DFT results

Calculations on FeSi [P6/mmm] (on the lattice of FeGe) with PBEsol yield a density of states within about 0.2 eV of the Fermi level of 0.726 states/eV per atom, a spin polarisation near the Fermi level of -60.24 % and a largest spin moment on one atom of 1.337 μB.
Calculations on Mg4ZnGa [I422] with vdW-DF3-opt1 yield a density of states within about 0.2 eV of the Fermi level of 0.391 states/eV per atom.
With HISS+SOC, we obtain for Sr2Mg2HfScAu4 [C222] (on the lattice of Sr2Mg2HfScPt4) a density of states within about 0.2 eV of the Fermi level of 0.664 states/eV per atom.
With r2SCAN, we obtain for Rh$_4$ZnGe$_2$ [P4/mmm] a density of states within about 0.2 eV of the Fermi level of 0.312 states/eV per atom.
With PBEsol, we obtain for Sc4As3Se [Cmmm] a density of states within about 0.2 eV of the Fermi level of 0.239 states/eV per atom, a shear modulus (Hill average) of 60.40 GPa, a Young's modulus (Hill average) of 148.8 GPa, a Poisson's ratio (Hill average) of 0.232, a longitudinal speed of sound in a polycrystal of 5.838 km/s and a transverse speed of sound in a polycrystal of 3.449 km/s.
With AM05, we obtain for Au$_2$SiSe$_3$ [Imm2] a density of states within about 0.2 eV of the Fermi level of 0.260 states/eV per atom.
Calculations on V$_2$Ir$_3$Ga [P4/mmm] with WC yield a density of states within about 0.2 eV of the Fermi level of 0.812 states/eV per atom.
Calculations on Ba2Ag2Al [Immm] (on the lattice of Sr2Ag2Al) with r2SCAN+SOC yield a density of states within about 0.2 eV of the Fermi level of 0.617 states/eV per atom.
With PBEsol, we obtain for SnGe$_3$ [R-3m] a density of states within about 0.2 eV of the Fermi level of 0.058 states/eV per atom.
With mBEEF, we obtain for TaNb$_2$MoP$_4$ [P3m1] a density of states within about 0.2 eV of the Fermi level of 0.319 states/eV per atom.
With TM, we obtain for Ni$_3$In$_2$Ge [P6/mmm] (-1.6% biaxial strain in the (11-20) plane) a density of states within about 0.2 eV of the Fermi level of 0.547 states/eV per atom.
Calculations on TiMo$_5$ [P-3m1] with r2SCAN (remark: doubtful) yield a density of states within about 0.2 eV of the Fermi level of 0.481 states/eV per atom.
Calculations on BaCu$_4$As$_2$ [Cmmm] (at 5 GPa) with PBEsol yield a density of states within about 0.2 eV of the Fermi level of 0.362 states/eV per atom.
Calculations on Ni3In2Se2 [R-3m] (-1.5% biaxial strain in the (11-20) plane) with PBEsol yield a density of states within about 0.2 eV of the Fermi level of 0.523 states/eV per atom, an energy relative to the unstrained cell of 3.468 meV/atom and a mean in-plane stress, positive in tension of -2.277 GPa.
Calculations on Ti$_4$N [Cmmm] with SCAN+rVV10 yield a density of states within about 0.2 eV of the Fermi level of 0.609 states/eV per atom.
Calculations on ZrTi$_2$NbN$_4$ [P4/mmm] with r2SCAN yield a density of states within about 0.2 eV of the Fermi level of 0.405 states/eV per atom.
With HSE12s+SOC, we obtain for TaNb3Se2 [P4mm] (+1.5% biaxial strain in the (001) plane) a density of states within about 0.2 eV of the Fermi level of 0.492 states/eV per atom.
Calculations on Sr2Li2CoO2S2 [I4/mmm] (+0.75% uniaxial strain along [001]) with PBEsol yield a density of states within about 0.2 eV of the Fermi level of 0.291 states/eV per atom, a spin polarisation near the Fermi level of -68.87 %, a largest spin moment on one atom of 1.612 μB, an energy relative to the unstrained cell of 0.153 meV/atom and a uniaxial stress, positive in tension of 0.629 GPa.
With r2SCAN, we obtain for LaIrSb [P6$_3$/mmc] a density of states within about 0.2 eV of the Fermi level of 0.972 states/eV per atom, a Drude plasma energy (mean over directions) of 4.113 eV, a Drude plasma energy (in the basal plane) of 4.346 eV, a Drude plasma energy (along c) of 3.602 eV, a resistivity times mean free path, ρλ (mean over directions) of 12.22 10⁻¹⁶ Ω m² and a resistivity times mean free path, ρλ (in the basal plane) of 12.25 10⁻¹⁶ Ω m².
With r2SCAN+SOC, we obtain for CaGaSi [Pmmm] (on the lattice of SrGaSi) a density of states within about 0.2 eV of the Fermi level of 0.343 states/eV per atom.
Calculations on RuCuAl [Fmmm] with PBEsol yield a density of states within about 0.2 eV of the Fermi level of 0.575 states/eV per atom, a shear modulus (Hill average) of 48.59 GPa, a Young's modulus (Hill average) of 134.3 GPa, a Drude plasma energy (mean over directions) of 3.303 eV, a resistivity times mean free path, ρλ (mean over directions) of 15.60 10⁻¹⁶ Ω m² and a Poisson's ratio (Hill average) of 0.382.
Calculations on ZrNbAs [I4/mmm] (+0.8% biaxial strain in the (001) plane) with PBEsol yield a density of states within about 0.2 eV of the Fermi level of 0.534 states/eV per atom, an energy relative to the unstrained cell of 2.066 meV/atom and a mean in-plane stress, positive in tension of 2.419 GPa.
With LDA, we obtain for Sc3Si5 [P-62m] a density of states within about 0.2 eV of the Fermi level of 0.385 states/eV per atom.
With LDA, we obtain for TiRu$_2$CN$_2$ [P-3m1] a density of states within about 0.2 eV of the Fermi level of 0.824 states/eV per atom.
Calculations on Ag$_3$TiAl$_4$ [P4/mmm] with optB86b-vdW yield a density of states within about 0.2 eV of the Fermi level of 0.437 states/eV per atom.
With r2SCAN, we obtain for MgYAlSn2 [P3m1] a density of states within about 0.2 eV of the Fermi level of 0.155 states/eV per atom.
With LDA, we obtain for Pd$_2$AuSn$_2$ [P-3m1] a density of states within about 0.2 eV of the Fermi level of 0.293 states/eV per atom.
With HSE06, we obtain for CaPtBN [P4/nmm] a density of states within about 0.2 eV of the Fermi level of 0.101 states/eV per atom.
Calculations on RuWP$_2$ [P6$_3$/mmc] with r2SCAN yield a density of states within about 0.2 eV of the Fermi level of 0.438 states/eV per atom.
Calculations on PbSi$_3$Ge$_4$ [R3m] (-1.5% biaxial strain in the (0001) plane) with v2-sregTM yield a density of states within about 0.2 eV of the Fermi level of 0.163 states/eV per atom.
With HLE17, we obtain for Na$_2$Cu$_2$ZrSe$_4$ [C2/m] (on the lattice of Na2Cu2ZrS4) a density of states within about 0.2 eV of the Fermi level of 0.063 states/eV per atom.
Calculations on NbSi [Pnma] with optB88-vdW yield a density of states within about 0.2 eV of the Fermi level of 0.577 states/eV per atom.